Simulation summary

Q: What does PBEsol give for interstitial C in wurtzite ZnO (space group P63mc) (charge +1, 1 unpaired electron) (remark: from a small supercell, whose images affect the defect strongly; rough, as an atom is too loosely held to be harmonic)?
A: The on-site force constant of C (softest direction) is 3.8 eV/Å², the on-site force constant of C (intermediate direction) is 11.3 eV/Å² and the on-site force constant of C (stiffest direction) is 71.7 eV/Å².

Q: What does PBEsol give for C at an interstitial site (C_i) in 3C-gallium phosphide (q = +1, spin S = 1/2) (remark: from a small supercell, whose images affect the defect strongly)?
A: The on-site force constant of C (softest direction) is 2.8 eV/Å², the on-site force constant of C (intermediate direction) is 20.9 eV/Å² and the on-site force constant of C (stiffest direction) is 31.8 eV/Å².